Task: estimate the PBEsol result for a sheet of InSbSTe2 (on the lattice of BiSbSTe2) (remark: doubtful).
Answer: electron affinity χ 4.45 eV

Task: estimate the PBE result for W3Ta [P2/m].
Answer: calculated band gap 0.00 eV

Q: What does r2SCAN give for Ta3WC4 [C2/c]?
A: The formation enthalpy is -0.49 eV/atom.

Task: estimate the PBE result for TaNb6C7 [R-3m] (uniaxial ε_[11-20] = +3%, ε⊥ = 0).
Answer: DOS within ~0.4 eV of EF 0.383 states/eV per atom, elastic strain energy 16.53 meV per atom and uniaxial stress (+ tensile, − compressive) 15.21 GPa

Task: estimate the PET-OMAD-S (machine-learned potential) result for LuCuSn [P6_3mc] (-0.8% (10-10) biaxial strain).
Answer: elastic strain energy 1.194 meV per atom and ⟨σ∥⟩ (tension positive) -1.199 GPa

Task: estimate the PBE result for Zr3WRu2Si3 [Amm2] (+1% biaxial strain in the (100) plane).
Answer: DOS within ~0.2 eV of EF 0.373 states/eV per atom, elastic strain energy 2.878 meV per atom and ⟨σ∥⟩ (tension positive) 2.905 GPa

Q: What does LDA give for LaRu2Ge2 [I4/mmm]?
A: The DOS within ~0.2 eV of EF is 0.462 states/eV per atom.

Task: estimate the PBE result for ScGa2AlN4 [P-42m].
Answer: formation enthalpy -0.92 eV/atom

Q: What does MACE-MPA-0 (machine-learned potential) give for CuGa2SiN4 [P-6m2] (ε_biax = +2.25% in the (0001) plane, all other strains zero)?
A: The elastic strain energy is 15.69 meV per atom and the ⟨σ∥⟩ (tension positive) is 9.969 GPa.

Task: estimate the PBEsol result for Ga5BN3P3 [Cm].
Answer: formation enthalpy -0.16 eV/atom

Task: estimate the SevenNet-0 (machine-learned potential) result for Fe2CoPd [P-6m2].
Answer: lowest optical-branch frequency at the BZ center (negative for an imaginary mode) 42.16 1/cm

Task: estimate the PBEsol result for TiCo2Al2 [I4mm] (+2% uniaxial strain parallel to [100]).
Answer: volume per atom 12.5 Å³ per atom